Simulation summary

sarcopside-type Mg3(PO4)2
functional: r2SCAN
nearest neighbours (P–O): 1.53 Å
nearest neighbours (Mg–O): 2.00 Å

cubic Mg(NO3)2 (space group Pa-3, cubic)
functional: r2SCAN
nearest neighbours (N–O): 1.25 Å
nearest neighbours (Mg–O): 2.09 Å

monoclinic NaAsS2 (space group P21/c, monoclinic)
functional: r2SCAN
nearest neighbours (As–S): 2.18 Å
nearest neighbours (Na–S): 2.83 Å

spinel Y2MgTe4
functional: r²SCAN+rVV10
nearest neighbours (Mg–Te): 2.79 Å
nearest neighbours (Y–Te): 3.07 Å

tetragonal Ba2Sr2P2O (space group I4/mmm, tetragonal)
functional: r²SCAN+rVV10
nearest neighbours (Sr–O): 2.43 Å
nearest neighbours (Ba–O): 2.90 Å
nearest neighbours (Sr–P): 3.26 Å

monoclinic Sr2CoWO6
functional: r²SCAN+U
nearest neighbours (W–O): 1.92 Å
nearest neighbours (Co–O): 2.09 Å
nearest neighbours (Sr–O): 2.54 Å

2H-AuAlO2 (space group P63/mmc, hexagonal)
functional: r2SCAN
nearest neighbours (Al–O): 1.92 Å
nearest neighbours (Au–O): 2.11 Å

Ba2MgIrO6 (space group Fm-3m)
functional: r2SCAN
nearest neighbours (Ir–O): 1.94 Å
nearest neighbours (Mg–O): 2.10 Å
nearest neighbours (Ba–O): 2.86 Å

rhombohedral Zn2FeSbO6 (space group R3, rhombohedral)
functional: r²SCAN+U
nearest neighbours (Sb–O): 1.97 Å
nearest neighbours (Fe–O): 1.98 Å
nearest neighbours (Zn–O): 1.99 Å

TlCr3S5 (space group C2/m)
functional: r2SCAN
nearest neighbours (Cr–S): 2.36 Å
nearest neighbours (Tl–S): 3.15 Å

AgTaO(SeO3)2 (space group Cmcm)
functional: r²SCAN+rVV10
nearest neighbours (Se–O): 1.66 Å
nearest neighbours (Ta–O): 1.93 Å
nearest neighbours (Ag–O): 2.42 Å

hexagonal MoN (space group P63/mmc, hexagonal)
functional: r2SCAN
nearest neighbours (Mo–N): 2.14 Å

tetragonal AgAlSiTe4 (space group I-4, tetragonal)
functional: r²SCAN+rVV10
nearest neighbours (Si–Te): 2.53 Å
nearest neighbours (Al–Te): 2.64 Å
nearest neighbours (Ag–Te): 2.78 Å

orthorhombic CuInZrS3 (space group Cmcm, orthorhombic)
functional: r2SCAN
nearest neighbours (Cu–S): 2.28 Å
nearest neighbours (Zr–S): 2.59 Å
nearest neighbours (In–S): 3.09 Å

monoclinic SI2O6 (space group C2/c, monoclinic)
functional: r²SCAN+rVV10
nearest neighbours (S–O): 1.48 Å
nearest neighbours (I–O): 1.97 Å

trigonal TlSc(SO4)2 (space group P-3m1, trigonal)
functional: r2SCAN
nearest neighbours (S–O): 1.45 Å
nearest neighbours (Sc–O): 2.07 Å
nearest neighbours (Tl–O): 3.13 Å

orthorhombic LiP5 (space group Pna21, orthorhombic)
functional: r2SCAN
nearest neighbours (P–P): 2.18 Å
nearest neighbours (Li–P): 2.54 Å

monoclinic Ag2CdSiTe2Se2 (space group C2, monoclinic)
functional: r²SCAN+rVV10
nearest neighbours (Si–Se): 2.29 Å
nearest neighbours (Si–Te): 2.53 Å
nearest neighbours (Ag–Se): 2.61 Å
nearest neighbours (Cd–Se): 2.71 Å

rhombohedral Li7NbO6 (space group R3, rhombohedral)
functional: r2SCAN
nearest neighbours (Li–O): 1.86 Å
nearest neighbours (Nb–O): 1.98 Å

glaserite K3Na(SO4)2
functional: r2SCAN
nearest neighbours (S–O): 1.46 Å
nearest neighbours (Na–O): 2.36 Å
nearest neighbours (K–O): 2.60 Å

Ba2PrSbO6 (space group Fm-3m)
functional: r2SCAN
nearest neighbours (Sb–O): 1.99 Å
nearest neighbours (Pr–O): 2.33 Å
nearest neighbours (Ba–O): 3.06 Å

ZnNiSnO4 (space group Imma)
functional: r²SCAN+U
nearest neighbours (Zn–O): 1.98 Å
nearest neighbours (Sn–O): 2.03 Å
nearest neighbours (Ni–O): 2.08 Å

orthorhombic Y2O2(CO3) (space group Cmcm, orthorhombic)
functional: r2SCAN
nearest neighbours (C–O): 1.27 Å
nearest neighbours (Y–O): 2.27 Å

orthorhombic CsGdZnTe3 (space group Cmcm, orthorhombic)
functional: r²SCAN+rVV10
nearest neighbours (Zn–Te): 2.64 Å
nearest neighbours (Gd–Te): 3.09 Å
nearest neighbours (Cs–Te): 3.81 Å